Simulation summary

| Formula | Space group | System | Method | Remark | Result |
|---|---|---|---|---|---|
| a-InGaZnO<sub>4</sub> (cooling rate 270 K/ps) | - | Zn atom (bonded to 5 O; 2.80 Å from the defect) at interstitial H (charge +1; as a hydroxyl; nearest metals Ga at 2.5 Å, Ga at 2.6 Å, Ga at 2.7 Å, In at 2.8 Å and Zn at 2.8 Å) | r2SCAN | not checked against measurements; a learned potential made the glass; without the cell's charged background, about 0.2 eV higher per unit of positive charge; with the core hole its sign may differ | Zn 1s BE shift (initial state only) vs. mean Zn BE of the defect-free film -0.41 eV; change in the atom's initial-state Zn 1s binding energy on introducing the defect -0.03 eV |
| SiGe (F-43m) with P on 1.56% of the Si sites (3.7×10²⁰ cm⁻³) | - | ordered alloy, periodic array of neutral dopants, at the undoped r2SCAN lattice, no spin-orbit coupling | r2SCAN | not checked against measurements | L-valley energy relative to the conduction band minimum in the undoped host 0.421 eV; doping-induced change in the conduction valley offset E<sub>L</sub> − E<sub>c</sub> -0.039 eV |
| dissociation of adsorbed Ru(PF<sub>3</sub>)<sub>4</sub> into adsorbed Ru(PF<sub>3</sub>)<sub>3</sub> and PF<sub>3</sub> on the Al-terminated RuAl(100) surface | - | - | optB88-vdW//rev-vdW-DF2 | the same calculation in rev-vdW-DF2 missed its lab check | activation barrier relative to the adsorbed reactant 1.03 eV |
| the reaction 7/3 IrAl(s) + IrCl(CO)3(g) → Al2O3(s) + 1/3 AlCl3(s) + 10/3 Ir(s) + 3 C(s) | - | - | RPBE//rev-vdW-DF2 | this method missed its lab check, putting depositions too far uphill | electronic energy change of the reaction, ΔE -5.72 eV; reaction free energy ΔG(T = 200 °C, p<sub>i</sub> = 1 bar for each gas) -4.05 eV; reaction free energy ΔG(T = 300 °C, p<sub>i</sub> = 1 bar for each gas) -3.72 eV; reaction free energy ΔG(T = 400 °C, p<sub>i</sub> = 1 bar for each gas) -3.39 eV |
| HfO<sub>2</sub>:Tb (12.5 cat%) in the monoclinic P21/c phase with compensating V_O on 3.12% of sites | - | fully relaxed, single Hf<sub>28</sub>Tb<sub>4</sub>O<sub>62</sub> SQS | PBEsol | - | average clamped static dielectric constant 18.2; smallest principal component of the clamped static dielectric tensor 15.7; intermediate principal static dielectric constant at constant strain 18.6; highest principal static relative permittivity at constant strain 20.3 |
| cyclo[CH(O)CHCHCHCH] adsorbed on Rh(111) precovered with 9.9 O per nm² | - | 1.01 nm² cell | optB88-vdW//rev-vdW-DF2 | the same calculation in rev-vdW-DF2 missed its lab check on clean surfaces; the layer rearranges into a higher form than its reference, and a lower one may exist; the search may have missed a lower arrangement of the layer | E<sub>form</sub> (ref. H<sub>2</sub>O(g), CH<sub>4</sub>(g), H<sub>2</sub>(g)) 6.75 eV; change in adsorption energy relative to the clean surface (positive = weaker binding) 1.93 eV |
| 4H-SiC(0001), with one F on each top Si atom | - | etch step (*C)3SiF + HF(g) → (*C)2SiF2 + *CH (HF breaking the Si-C back bond), 0.98 nm² cell | HSE06-D3(BJ)//r2SCAN+rVV10 with a ωB97M-V cluster correction | r2SCAN+rVV10 missed its lab check on barriers; on the hexagonally stacked one of this polytype's two terraces | activation energy E<sub>a</sub> with respect to the adsorbed reactant state 2.74 eV; ΔE<sub>TS</sub> vs. isolated reactants 2.67 eV; reverse barrier height 1.41 eV |
| clean Ru(0001) | - | Ru atom (in O2Ru; bonded to 2 O, and to 2 Ru of the surface) of reacted RuO4 (split into O2Ru (on Ru) and 2 × O (on Ru)), adsorbed at a surface density of 0.99 × 10¹⁴ per cm² | RPBE ΔSCF on r2SCAN+rVV10 geometries | not checked against measurements; other products may be lower; less sure for a transition metal in a compound | Ru 3d5/2 chemical shift from ruthenium bonded to 4 O in the free RuO<sub>4</sub> molecule, vacuum-referenced by adding the adsorbate-free surface's work function -9.05 eV |
| dissociative ionization of gas-phase VO(OH)<sub>2</sub> by electron impact to give V(OH)<sub>2</sub>⁺ + O + 2e⁻ | - | - | r2SCAN-D4//ωB97X-D3(BJ) | not checked against measurements | thermochemical threshold at 0 K 14.16 eV |
| gas-phase dissociative electron attachment e⁻ + RhCp(C2H4)2 → Rh(C2H4)2 + Cp⁻ | - | - | ωB97M-V//ωB97X-D3(BJ) | not checked against measurements | thermochemical threshold at 0 K 1.55 eV |
| zinc blende CdS | F-43m, #216 | Zn dopant on a Cd site (Zn<sub>Cd</sub>) | DD-RSH-CAM | a charge may not be stable; a further charge may be stable | highest stable defect charge state 2 e; lowest stable charge state q 0.00 e |
| atomic hydrogen adsorbed as a layer on Ni/Si-terminated NiSi(111) | - | periodic surface cell of 1.16 square nanometres | rev-vdW-DF2 | the surface itself rearranges | φ (coverage 10.4 nm⁻²) 4.81 eV; mean Bader partial charge summed over each adsorbate, at 10.4 adsorbates per square nanometer -0.53 e; φ (coverage 23.3 nm⁻²) 4.59 eV; mean Bader partial charge summed over each adsorbate, at 23.3 adsorbates per square nanometer -0.47 e |